With r²SCAN+U, we obtain for Cu2PdO4 (Imma) a V/N of 10.7 Å³ per atom.